Calculated properties

crystal	symmetry	method	result
cubic BiLi2Pt	F-43m	r2SCAN+rVV10	flat-surface solar absorptance 45 %; intermediate principal plasma energy normalized to the largest 1
tetragonal GaIrMn	I-4m2	DFT-r2SCAN	flat-surface solar absorptance 43 %; negative of the ratio of the real to the imaginary part of the permittivity at 633 nm 0.00; optical reflectance for 633 nm light 57 %; T_vis (daylight, 10 nm thick film) 14 %; ΔR between polarizations at 633 nm 9 points; intermediate principal plasma energy normalized to the largest 1
PdAsS	P213	DFT-r2SCAN	flat-surface solar absorptance 50 %; T_vis (daylight, 200 nm thick film) 0.0 %
1T-TaTe2	P-3m1	r2SCAN+rVV10	flat-surface solar absorptance 57 %; negative of the ratio of the real to the imaginary part of the permittivity at 633 nm 0.00; optical reflectance for 633 nm light 38 %